According to LDA, ScNbCr4 (F-43m) has a calculated band gap of 0.00 eV. According to PBE0+SOC, In2GaAlN4 (R3m) has a calculated band gap of 2.30 eV. According to LDA, Be2CuGaSe4 (I-42m) has a calculated band gap of 1.40 eV. According to SCAN, YCu3Zn2 (Cmmm) has a calculated band gap of 0.00 eV. According to PBEsol, AlB7N8 (P3m1) ((0001) plane strained biaxially by +0.5%) has a calculated band gap of 2.94 eV. According to r2SCAN, NbN (R3m) has a calculated band gap of 0.00 eV. In experiments on NbN (phase not stated), the band gap is 0 eV (a metal, no gap). According to LDA, In3Al2P2As3 (R3m) has a calculated band gap of 0.29 eV. According to HSE06, Li2Ga2Se3S (C2) has a calculated band gap of 3.39 eV. At the LDA level, MoCuAl4 (R-3m) shows a calculated band gap of 0.00 eV. At the rVV10 level, GaAl5N3As3 (P3m1) (using the GaAl5N3P3 cell parameters) shows a calculated band gap of 0.00 eV. At the r2SCAN+rVV10 level, Si3Ni2 (Immm) (using the Al3Ni2 cell parameters) shows a calculated band gap of 0.00 eV. According to HSE06, rhombohedral Al4C3 (uniaxially strained by -1.5% along [1-100]) has a calculated band gap of 2.00 eV. As measured, unstrained Al4C3 (R-3m) has a band gap of 3.0 eV (approximate value).